With rev-vdW-DF2, we obtain for the elementary step cyclo[C(CH2CH3)(O)CHCHCHCH]* → (EtCp)* + O* over Ir(100) a C–O distance in the transition state, breaking bond of 1.94 Å, a magnitude of the imaginary vibrational wavenumber at the saddle point, slab kept rigid of 307 cm-1, a net adsorbate charge at the transition state from Bader analysis of -0.71 e and a zero-point energy correction to the forward activation energy of -0.09 eV.
Calculations on the cleavage of CH3C(O)CHC(CH2)O* into CH3CCHC(CH2)O* and O* on the Al/Cu-terminated (101) surface of θ-phase CuAl2 with rev-vdW-DF2 yield a C–O distance in the transition state, breaking bond of 1.75 Å, a magnitude of the imaginary vibrational wavenumber at the saddle point, slab kept rigid of 187 cm-1, a net adsorbate charge at the transition state from Bader analysis of -3.09 e and a zero-point energy correction to the forward activation energy of -0.08 eV.
Calculations on the reaction CCHC(O)O* → CCHCO* + O* on Pt(111) with rev-vdW-DF2 yield a C–O distance in the transition state, breaking bond of 1.88 Å, a magnitude of the imaginary vibrational wavenumber at the saddle point, slab kept rigid of 305 cm-1, a net adsorbate charge at the transition state from Bader analysis of -0.78 e and a zero-point energy correction to the forward activation energy of -0.07 eV.
Calculations on bond scission in CH3OH* to give CH3* and OH* on Mo(110) with a pre-existing (CH3)3CN adlayer of density 2.9 nm⁻² (1.75 nm² cell) with rev-vdW-DF2 (remark: a structure isn't fully relaxed; a lower path, on which other bonds change too, may exist) yield a C–O distance in the transition state, breaking bond of 2.22 Å, a magnitude of the imaginary vibrational wavenumber at the saddle point, slab kept rigid of 258 cm-1, a net adsorbate charge at the transition state from Bader analysis of -0.53 e and a zero-point energy correction to the forward activation energy of -0.16 eV.
Calculations on the reaction HCOOH* → HCO* + OH* on Rh(211) precovered with 1.7 hfac per nm² (1.78 nm² cell, hfac: hexafluoroacetylacetonate) with rev-vdW-DF2 (remark: the layer has a lower arrangement that the search missed; the search may have missed a lower arrangement of the layer) yield a C–O distance in the transition state, breaking bond of 1.97 Å, a magnitude of the imaginary vibrational wavenumber at the saddle point, slab kept rigid of 291 cm-1, a net adsorbate charge at the transition state from Bader analysis of -0.47 e and a zero-point energy correction to the forward activation energy of -0.10 eV.